{"compound": "In2GaP2As", "space_group": "Cm, No. 8", "method": "DFT-r2SCAN", "volume per atom [Å³ per atom]": 24.6}